Simulation summary

| Compound | Space group | Case | Functional | Remark | Result |
|---|---|---|---|---|---|
| a-SiO$_2$ with 4.1 surface OH sites per nm² | - | band of the Si-O stretch of OH bonded to Si (mixed with the Si-O stretch of O bonded to Hf and Si; the higher in wavenumber of 2 such; one mode per cell) at the reacting site after the step O-H* + O-HfI3* → (O)2HfI2* + HI (earlier: HfI4 binds at O-H and loses I as HI), 1.5 nm² cell | DFT-PBEsol | such values missed their lab check in r2SCAN+rVV10; one small patch, and a learned potential made the glass; the product may have lower forms | ω$_{harm}$ 1013 cm⁻¹ |
| amorphous InGaZnO4 with 6.9 OH per nm² | - | band of the twist of SiH2 bonded to N and O (mixed with the C-C stretch of CH3 bonded to C; one mode per cell) at the reacting site before the step O-H* + O-SiH2(NHtBu)* → (O)2SiH2* + tBuNH2 (earlier: SiH2(NHtBu)2 binds at O-H and loses NHtBu as tBuNH2), 1.2 nm² cell | DFT-PBEsol | such values missed their lab check in r2SCAN+rVV10; one small patch, and a learned potential made the glass | ω$_{harm}$ 781 cm⁻¹ |
| aluminum nitride | - | B-N pair ($\mathrm{B_{Al}}$–$\mathrm{N_{i}}$), charge +3, Cs symmetry, local vibrational mode: the highest of 5, shared by the defect's N and B | PBEsol at r²SCAN's lattice | the structure may be metastable in r2SCAN | harmonic vibrational wavenumber 1347 cm⁻¹ |
| H-capped (001) face of silicon with 2×1 periodicity | - | band of the Si-B stretch of BH2 bonded to two Si (mixed with the wag of BH2 bonded to two Si; the higher in wavenumber of 2 such; one mode per cell) at the reacting site after the step BH3(g) + H* → BH2* + H2(g) (at a surface Si atom), 2.4 nm² cell | DFT-PBEsol | other bonds also changed, which the equation doesn't show; the product may have lower forms | ω$_{harm}$ 650 cm⁻¹ |
| bare Ru(0001) | - | band of the bend of CH bonded to two C and Ru (mixed with the bend of CH bonded to two C and two Ru; the 2nd highest in wavenumber of 6 such; one mode per cell) at the reacting site before the step C5H5* → C5H4* + H* (earlier: Cp is adsorbed alone), 1.0 nm² cell | r²SCAN+rVV10 | such values missed their lab check in r2SCAN+rVV10 | ω$_{harm}$ 1244 cm⁻¹; harmonic frequency of the deuterated isotopologue (D replacing H) 971 cm⁻¹ |
| hydroxylated monoclinic HfO$_2$($\bar{1}$11) slab carrying 2.3 bridging and 2.3 terminal OH groups per square nanometer | - | band of the O-H stretch of hydrogen-bonded OH bonded to two Hf (the lower in wavenumber of 2 such; one mode per cell) at the reacting site after the step O-H* + Si2Cl6 → O-Si(SiCl3)Cl2* + HCl (SiCl3 = trichlorosilyl), 1.3 nm² cell | DFT-PBEsol | such values missed their lab check in r2SCAN+rVV10; the product may have lower forms | ω$_{harm}$ 2774 cm⁻¹ |
| bare molybdenum (110) substrate | - | band of the torsion of CH3 bonded to three Mo (mixed with the rock of CH3 bonded to three Mo; one mode per cell) at the reacting site before the step Me* + H* → CH4 (earlier: CH4 dissociates at a bond to H), 1.1 nm² cell | r²SCAN+rVV10 | such values missed their lab check in r2SCAN+rVV10 | ω$_{harm}$ 471 cm⁻¹; harmonic frequency of the deuterated isotopologue (D replacing H) 336 cm⁻¹ |
| monoclinic zirconia | P2$_1$/c, #14 | C-N pair ($\mathrm{C_{O}}$–$\mathrm{N_{O}}$), charge +2, at a 3-fold site of O, C1 symmetry, local vibrational mode: the only one, mainly a stretch of N-C | RPBE at r²SCAN's lattice | its lab check passed, but had no case like this | harmonic vibrational wavenumber 1701 cm⁻¹ |
| hydroxylated w-ZnO(10$\bar{1}$0) with terminal OH, bridging OH and H$_2$O coverages of 3.0, 3.0 and 3.0 nm⁻² respectively | - | band of the Zn-O stretch of OH2 bonded to Zn (mixed with the antisymmetric Zn-O stretch of OH bonded to three Zn; 4 modes per cell), 1.3 nm² cell | r²SCAN+rVV10 | such values missed their lab check in r2SCAN+rVV10 | harmonic freq. (intensity-weighted avg.) 390 cm⁻¹; harmonic frequency of the deuterated isotopologue (D replacing H) 381 cm⁻¹ |
| tungstenite (tungsten disulfide) | P6$_3$/mmc, #194 | C-vacancy pair ($\mathrm{C_{S}}$–$\mathrm{v_{S}}$), 2H polytype, at the measured lattice, charge -1, Cs but nearly C3v symmetry, local vibrational mode: the 3rd highest of 3 | DFT-HSE06 | - | harmonic vibrational wavenumber 557 cm⁻¹ |
| gallium arsenide | - | Ga-O pair ($\mathrm{Ga_{As}}$–$\mathrm{O_{As}}$), charge +1, C1 symmetry, local vibrational mode: the highest of 2 | PBEsol at r²SCAN's lattice | the ground state's spin is unsure; the cell may be too small | vibrational wavenumber in the harmonic approximation using a cell with 64 sites and a single k point 438 cm⁻¹ |
| H-terminated Ge(111) (one H per surface Ge atom) | - | band of the bend of GeH bonded to three Ge (8 modes per cell) at the reacting site after the step Ge-H* + SiMe3(NMe2) → Ge-SiMe3* + HNMe2, 1.2 nm² cell | rev-vdW-DF2 | the product may have lower forms | harmonic freq. (intensity-weighted avg.) 559 cm⁻¹ |
| Ir(111), with a quarter layer of O in fcc hollows (2×2) | - | gain peak (mostly the bend of CH bonded to two C and Ru; the higher in wavenumber of 2 such) in the infrared difference spectrum (after less before, reacting groups only, field normal to the surface, 20 cm-1 line width) of the step Ru(EtCp)2 → C14H17Ru* + H* (Ru(EtCp)2 dissociates at a C-H bond of an ethyl's CH3), 1.0 nm² cell | r²SCAN+rVV10 | such values missed their lab check in r2SCAN+rVV10; the product may have lower forms | ω$_{harm}$ 1055 cm⁻¹ |
| gallium nitride | - | B-Li pair ($\mathrm{B_{Ga}}$–$\mathrm{Li_{Ga}}$), charge -1, C1 symmetry, local vibrational mode: the 2nd highest of 9 | HSE06 at r²SCAN's lattice | may lie within the host's longitudinal optical band | harmonic vibrational wavenumber 777 cm⁻¹ |
| β-Si3N4(10-10) with 4.5 NH2 and 4.5 NH per nm² | - | band of the Si-N stretch of NH bonded to Hf and Si (one mode per cell) at the reacting site after the step N-H* + Hf(NMe2)4 → N-Hf(NMe2)3* + HNMe2, 1.3 nm² cell | DFT-PBEsol | such values missed their lab check in r2SCAN+rVV10; the product may have lower forms | ω$_{harm}$ 889 cm⁻¹ |
| 4H-silicon carbide | P6$_3$mc, #186 | Be dopant on a Si site ($\mathrm{Be_{Si}}$), 4H polytype, charge 0, C1 symmetry, local vibrational mode: the highest of 2, mainly a stretch of C-Be, in a phonon gap | DFT-r2SCAN | its lab check passed, but had no case like this; the ground state's spin is unsure | harmonic vibrational wavenumber 720 cm⁻¹; harmonic frequency with ¹³C replacing one ¹²C atom 1.78 Å from the defect's Be 704 cm⁻¹ |